First-principles data

formula & symmetry & case & theory & remark & result \\
\hline
monoclinic PdTa$_{2}$S$_{6}$ & No. 12 & - & vdW-DF-C09 & - & density of electronic states g(E) within roughly 0.2 eV on either side of the Fermi level 0.144 states/eV per atom \\
monoclinic WReS$_{2}$Se$_{2}$ & No. 6 & - & DFT-LDA & - & density of electronic states g(E) within roughly 0.4 eV on either side of the Fermi level 0.172 states/eV per atom \\
tetragonal Sr$_{6}$CTeCl$_{6}$ & No. 123 & - & MS-B86bl & - & cell volume per atom 33.2 Å³ per atom \\
tetragonal HgAgNi$_{8}$La$_{4}$Sb$_{6}$ & No. 121 & - & BEEF-vdW & - & density of electronic states g(E) within roughly 0.4 eV on either side of the Fermi level 0.584 states/eV per atom \\
Cu3Ag2Sn & Amm2 & +3.6% uniaxial strain along [100] & r2SCAN meta-GGA & - & density of electronic states g(E) within roughly 0.2 eV on either side of the Fermi level 0.275 states/eV per atom; strain energy 3.027 meV per atom; uniaxial stress (tension positive) 1.587 GPa \\
AgGaSTe & P3m1 & - & rev-vdW-DF2 & - & ΔE$_{f}$ -0.01 eV per atom \\
ordered BiSbS$_{0.5}$Te$_{2.5}$ & - & ultrathin sheet & rev-vdW-DF2 & doubtful: it includes the strain energy of another functional's geometry & ΔE$_{f}$ -0.14 eV per atom \\
orthorhombic Co$_{2}$Pd$_{3}$ & No. 65 & 120° magnetic spiral & DFT-LDA & - & largest local magnetic moment (spin contribution) 1.538 μ_B; energy relative to the state initialized with parallel spins 237.6 meV per Co atom \\
orthorhombic Mo$_{5}$Nb$_{3}$ & No. 44 & - & DFT (PBEsol) & - & elastic Debye temperature θ$_{D}$ 428.3 K \\
tetragonal CuF$_{2}$ & No. 139 & - & DFT (PBEsol) & not the ground state & magnetic moment per atom 0.00 Bohr magnetons per atom \\
hexagonal Mn$_{2}$B$_{3}$ & No. 194 & - & TPSS & doubtful: it includes the strain energy of another functional's geometry & ΔE$_{f}$ -0.27 eV per atom \\
tetragonal Ga$_{4}$Ni$_{8}$Ti$_{2}$ScZr & No. 139 & - & r2SCAN meta-GGA & - & ΔE$_{f}$ -0.57 eV per atom \\